Formula & Symmetry & Functional & Remark & Result & experimental value \\
\hline
LiAsSe2 & R-3m, rhombohedral & PBEsol+D3(BJ) & doubtful & hole conductivity effective mass (directional harmonic mean) 0.416 m0 & - \\
CuSnZn2O4 & C2/m, monoclinic & PBE & - & crystal density 5.876 g/cm3; mean nearest-neighbour (NN) spacing 1.956 angstrom; a-axis length 11.76 angstrom; length of lattice vector b 3.299 angstrom; lattice constant c 6.311 angstrom; interaxial angle β in the conventional cell 119.5 ° & - \\
Sn3N4 & P31c & PET-MAD-S 1.6 (machine-learned potential) & - & Voigt–Reuss–Hill shear modulus 46.56 GPa; Hill-averaged Young's modulus 123.5 GPa; stiffness matrix element C11 185.3 GPa; stiffness matrix element C12 90.22 GPa; stiffness matrix element C13 82.97 GPa; stiffness matrix element C33 187.1 GPa & Sn3N4 (γ, spinel, Fd-3m): shear modulus = 64 GPa (nanoindentation) \\
Sc2InAl2N5 & R-3m & PBEsol & - & stiffness matrix element C13 95.84 GPa; stiffness matrix element C33 479.5 GPa; stiffness matrix element C44 137.1 GPa; Voigt-Reuss-Hill Poisson ratio ν_VRH 0.225; isotropic aggregate V_P 8.898 km/s; shear sound speed (polycrystalline) 5.299 km/s & - \\